DFT results

Compound & Space group & System & Theory & Remark & Result \\
\hline
substitutional Ga on an Al site near the amorphous Al$_2$O$_3$/amorphous InGaZn$_4$O$_7$ interface & - & within a-InGaZn$_4$O$_7$, 0.1 Å beyond interface 1, first shell of 5 O & TASK & one site in one model; shallow levels aren't counted & q for E$_{VBM}$ ≤ E$_F$ ≤ E$_{CBM}$ in a-InGaZn$_4$O$_7$ 0.00 e \\
beta-Si$_3$N$_4$ & P6$_3$/m & (O$_{\mathrm{N}}$ + O$_{\mathrm{N}}$) complex, energetically preferred configuration in each charge state & r2SCAN & not checked against measurements & P$_{min}$ (q = 0), lowest principal value of the elastic dipole tensor P$_{ij}$ (P > 0 for expansion) 2.1 eV; middle principal value of the elastic dipole tensor P$_{ij}$ at q = 0 (positive = expands the crystal) 11.6 eV; maximum eigenvalue of the elastic dipole tensor P$_{ij}$ for q = 0 (positive = expansive) 20.5 eV \\
the reaction Ni(EtCp)2* → Ni(EtCp)* + (EtCp)* on Ni/Si-terminated NiSi(111) & - & - & optB88-vdW//rev-vdW-DF2 & the same calculation in rev-vdW-DF2 missed its lab check; only an estimate, as no saddle converged & intrinsic activation energy of the surface step, from the adsorbed reactant 0.78 eV; E$_{TS}$ relative to the gas-phase reactant -1.44 eV \\
W & Im$\bar{3}$m & freestanding 0.67 nm thick membrane with (110) surface orientation, made, slab of 3 atomic layers, ordered F adlayer (7 atoms/nm²) on the top surface, 300 K, transport along [1$\bar{1}$$\bar{1}$] & PBEsol on rescaled r²SCAN geometries & not checked against measurements & width-normalised Sharvin conductance G$_{Sh}$/W 8.68 G₀/nm; area-normalized ballistic conductance 1.00 ×10¹⁵ S/m²; ballistic conductance per unit area relative to bulk 1.05; σ/σ$_{bulk}$ in the constant relaxation time approximation with τ = τ$_{bulk}$ 0.672; ballistic conductance ratio G/G$_{clean}$ (same crystallographic direction) 0.675 \\
(101)-oriented α-cristobalite SiO$_2$ with 4.9 × 10¹⁴ surface Si-CH$_3$ groups/cm² & - & O atom (in CO; bonded to C) of reacted CO (turned into C2H3O (with CH3 from the slab, on Si)), adsorption density 0.61 nm⁻² & PBEsol ΔSCF on r²SCAN+rVV10 geometries & not checked against measurements; other products may be lower & O 1s binding energy shift relative to O bonded to C in gas-phase CO -5.89 eV \\
TiSi2 & Fddd & free-standing 0.95 nm diameter [100] nanowire, with a the shortest axis and c the longest, 24 atoms per repeat, as Ti8Si16, 300 K, current along the wire & RPBE on rescaled r²SCAN geometries & not checked against measurements; partly reconstructed from the ideal cut; functionals differ widely on its moments; its moments gain little, and may vanish with more k-points & ballistic conductance at E − E$_F$ = -0.2 eV 2.31 G₀; ballistic conductance at E − E$_F$ = -0.1 eV 1.82 G₀; ballistic conductance at E − E$_F$ = +0.1 eV 2.99 G₀; ballistic conductance at E − E$_F$ = +0.2 eV 3.12 G₀ \\
amorphous In-Ga-Zn oxide (In:Ga:Zn = 2:2:1) & - & Ga atom (bonded to 5 O at 1.87 to 2.08 Å), defect-free, quenched sample 1 & LAK on r²SCAN geometries & such values missed their lab check; a learned potential made the glass & ⁷¹Ga QCC (C_Q) 12.2 MHz \\
gaseous TaOCl⁺ & - & doublet, cation of: chlorooxotantalum & ωB97X-D3(BJ) & - & harmonic frequency ω_1 (of 3 modes, lowest first) 229 1/cm; harmonic frequency ω_2 (of 3 modes, lowest first) 474 1/cm; harmonic frequency ω_3 (of 3 modes, lowest first) 1110 1/cm \\